Simulation summary

clean MgO(100) slab, F atom (bonded to Cl, and to Mg of the surface; one of 2 alike) of intact adsorbed ClF3, coverage 0.71 per nm² | r²SCAN ΔSCF on r²SCAN+rVV10 geometries (remark: its lab check passed, but had no case like this; at best metastable, as a reacted form is lower; less sure, as electrons probably drifted into a level that the hole pulls down) | F 1s binding energy (referenced to the vacuum level of the adsorbate-free surface, calibrated to one measured line): 689.03 eV
Ru(0001)-(2×2) with 0.25 ML of O in hcp sites, F atom (bonded to S, and to Ru of the surface; one of 2 alike) of intact adsorbed SF4, coverage 0.99 per nm² | r²SCAN ΔSCF on r²SCAN+rVV10 geometries (remark: its lab check passed, but had no case like this; at best metastable, as a reacted form is lower; a bond of the surface opens) | F 1s BE (vs. EF, one-point calibration to experiment): 683.88 eV